First-principles data

[r2SCAN+rVV10//rev-vdW-DF2] F-precovered Mo(110) (7.1 × 10¹⁴ F cm⁻²): H2* → 2 H*, 1.12 nm² cell (remark: the same calculation in rev-vdW-DF2 missed its lab check on clean surfaces' barriers; the layer rearranges into a higher form than its reference, and a lower one may exist; the saddle has no imaginary mode on a rigid slab; the saddle is mainly another motion than the bond's breaking): activation barrier from the adsorbed reactant = 0.05 eV
[rev-vdW-DF2] Ru(10-11): cyclo[CH2CH2CH2CH2CHCH]* → cyclo[CH2CH2CH2CHCHCH]* + H* (remark: this method missed its lab check): activation barrier from the adsorbed reactant = 0.17 eV, energy of the transition state relative to the gas-phase reactant = -1.54 eV